{"formula": "MoSeTe", "sg": "P-3m1, No. 164", "case": "nanosheet, N = 3 layers", "xc": "HSE06@PBE", "remark": "doubtful", "CBM depth below vacuum [eV]": 4.08}
{"formula": "L12 FePd3", "sg": "Pm-3m", "case": "(111) surface, 4.5 Å film", "xc": "DFT-PBE", "surface formation energy [J/m2]": 1.40}
{"formula": "VTiTaC3", "sg": "I4mm", "case": "(110) surface, 8.6 Å film", "xc": "DFT-PBE", "calculated band gap [eV]": 0.00}
{"formula": "LiRuGa4", "sg": "P4/mmm", "case": "neutral Li vacancy, 24-atom cell", "xc": "DFT-PBE", "average outward displacement of the defect's nearest neighbors [Å]": -0.063, "maximum host-atom displacement [Å]": 0.089}